Simulation summary

| Crystal | Space group | Theory | Result |
|---|---|---|---|
| copper chromium tin selenide CuCr4SnSe8 | F-43m | r²SCAN | sizes of spin moments (with spin-orbit coupling, Cr) 2.98 μB; net spin moment (with spin-orbit coupling) 12.03 μB per formula unit |
| rubidium neptunium nitride RbNpN2 | C2/m | r²SCAN | sizes of spin moments (with spin-orbit coupling, Np) 1.58 μB; net spin moment (with spin-orbit coupling) 1.89 μB per formula unit |
| barium silver neptunium selenide Ba2AgNpSe5 | Cmc2_1 | r2SCAN+rVV10 | sizes of spin moments (with spin-orbit coupling, Np) 2.58 μB |
| Yb2EuSbI3 | P4/mmm | r2SCAN+rVV10 | sizes of spin moments (with spin-orbit coupling, Eu) 6.86 μB; net spin moment (with spin-orbit coupling) 7.01 μB per formula unit |
| Pt2Rb4AsP | Amm2 | r2SCAN+rVV10 | sizes of spin moments (with spin-orbit coupling, P) 0.14 μB |
| Ni2PbGeO6 | R3 | r2SCAN+U | sizes of spin moments (with spin-orbit coupling, Ni) 1.67 μB |
| Sc2CoAu intermetallic | P4/mmm | r²SCAN | sizes of spin moments (with spin-orbit coupling, Sc) 0.18 μB; sizes of spin moments (with spin-orbit coupling, Co) 1.46 μB |
| HfTi5In6 | Immm | r²SCAN | sizes of spin moments (with spin-orbit coupling, Ti) 0.95 μB |
| ZrTaMnFe intermetallic | F-43m | r²SCAN | sizes of spin moments (with spin-orbit coupling, Mn) 0.21 μB; sizes of spin moments (with spin-orbit coupling, Fe) 0.90 μB |
| rubidium plutonium zirconium sulfide Rb2Pu2ZrS6 | C2/m | r2SCAN+rVV10 | sizes of spin moments (with spin-orbit coupling, Pu) 4.51 μB |
| Ni2Rh3Ir intermetallic | P4/mmm | r²SCAN | sizes of spin moments (with spin-orbit coupling, Ni) 0.98 μB |
| copper ruthenium iodide CuRuI6 | C2/m | r2SCAN+U+rVV10 | sizes of spin moments (with spin-orbit coupling, Ru) 0.79 μB |
| UNa2Po3 | C2/m | r2SCAN+rVV10 | sizes of spin moments (with spin-orbit coupling, U) 2.22 μB |
| WOTe7Br5 | Pcca | r2SCAN+rVV10 | sizes of spin moments (with spin-orbit coupling, W) 0.29 μB |
| Ni2Pt6Ga intermetallic | P4_2/mnm | r²SCAN | sizes of spin moments (with spin-orbit coupling, Ni) 0.88 μB; sizes of spin moments (with spin-orbit coupling, Pt) 0.13 μB; net spin moment (with spin-orbit coupling) 2.37 μB per formula unit |
| Fe2RhPt intermetallic | I4/mmm | r²SCAN | sizes of spin moments (with spin-orbit coupling, Fe) 3.33 μB |